Computed values

| Formula | Space group | System | Method | Shortest interatomic distance d(Si–Si) at the highest stress for pairs that were neighbours before straining [Å] | Largest separation of initially neighboring silicon atoms at the highest stress reached [Å] |
|---|---|---|---|---|---|
| Si | Fd-3m, no. 227 | pulled along [111] under a steady isostatic pressure of 4 GPa, otherwise free to deform, stress and strain zeroed after pressurization | DFT-r2SCAN | 2.35 | 2.75 |